Computed values

Task: estimate the WC result for the (111) surface of Sc3Ga in Pm-3m (10.0 Å film).
Answer: D(E) averaged from about 0.2 eV below to about 0.2 eV above EF 1.578 states/eV per atom

Q: What does PBEsol give for a (11-20)-cut slab of LaFe2Si (~8 Å thick, indexed on the ordered crystal's axes, outermost Fe replaced by Os)?
A: The D(E) averaged from about 0.2 eV below to about 0.2 eV above EF is 0.758 states/eV per atom, the spin polarisation near the Fermi level is 4.53 % and the largest single-site spin moment (m_max) is 1.753 μ_B.

Q: What does r2SCAN-L give for In3Sn in Pm-3m (remark: doubtful)?
A: The D(E) averaged from about 0.2 eV below to about 0.2 eV above EF is 0.407 states/eV per atom and the mean carrier speed at the Fermi energy is 11.25 10⁵ m/s.

Task: estimate the PBEsol result for the (001) surface plane of Au2Ag in I4/mmm (6.1-Å-thick slab).
Answer: D(E) averaged from about 0.2 eV below to about 0.2 eV above EF 0.311 states/eV per atom